Task: estimate the r2SCAN result for Nb2VFe3 (space group R-3m, No. 166).
Answer: B0 189 GPa

Task: estimate the r2SCAN result for TiPt4 (space group P4/mmm).
Answer: B0 256 GPa

Q: What does r2SCAN give for Cu3(PF6)F6 (space group Im-3m, No. 229)?
A: The B0 is 88 GPa.

Q: What does r2SCAN give for HfRhPdPt (space group Pmmm)?
A: The B0 is 228 GPa.

Q: What does r2SCAN give for HfRh5As (space group P4/mmm, No. 123)?
A: The B0 is 223 GPa.

Q: What does r2SCAN+rVV10 give for Ca2IrAl (space group R3m)?
A: The B0 is 34 GPa.

Q: What does r2SCAN give for Cr2Pd9Sn (space group P4/mmm, No. 123)?
A: The B0 is 168 GPa.

Q: What does r2SCAN give for NaPrO2 (space group I4_1/amd, No. 141)?
A: The B0 is 90 GPa.

Task: estimate the r2SCAN result for La7Pt3 (space group P63mc).
Answer: B0 48 GPa

Q: What does r2SCAN give for SrPt4ZnSb (space group R-3, No. 148)?
A: The B0 is 147 GPa.

Task: estimate the r2SCAN result for half-Heusler TmPtSb.
Answer: B0 114 GPa

Q: What does r2SCAN give for MgHf2Co3 (space group P4/mmm)?
A: The B0 is 112 GPa.

Q: What does r2SCAN+rVV10 give for Zn2SnSe4 (space group P-42m)?
A: The B0 is 46 GPa.

Q: What does r2SCAN give for Ti3Mn (space group P4/mmm, No. 123)?
A: The B0 is 132 GPa.

Q: What does r2SCAN give for Mg4ZnGa (space group P4/mmm, No. 123)?
A: The B0 is 48 GPa.

Q: What does r2SCAN+rVV10 give for La2AgGaTe5 (space group Cmc21)?
A: The B0 is 48 GPa.

Task: estimate the r2SCAN result for Zr5O2N (space group C2/c, No. 15).
Answer: B0 183 GPa

Q: What does r2SCAN+U give for Ca2CoWO6 (space group R3)?
A: The B0 is 134 GPa.

Q: What does r2SCAN give for Zr4RuRh (space group P4/mmm, No. 123)?
A: The B0 is 142 GPa.

Q: What does r2SCAN give for Ti4Ni2C (space group Fd-3m, No. 227)?
A: The B0 is 184 GPa.

Task: estimate the r2SCAN+rVV10 result for ordered CuIn0.5Al0.5Te2 (space group I-42m, No. 121).
Answer: B0 56 GPa

Task: estimate the r2SCAN result for TiPd7 (space group I4/mmm, No. 139).
Answer: B0 187 GPa

Task: estimate the r2SCAN result for Zr6NiGa2 (space group P-62m, No. 189).
Answer: B0 114 GPa

Q: What does r2SCAN+rVV10 give for La6BiSb5 (space group C2/m, No. 12)?
A: The B0 is 56 GPa.